Task: estimate the BEEF-vdW result for La3IrPd2Sn3 [P-62m].
Answer: density of states within about 0.2 eV of the Fermi energy 0.457 states/eV per atom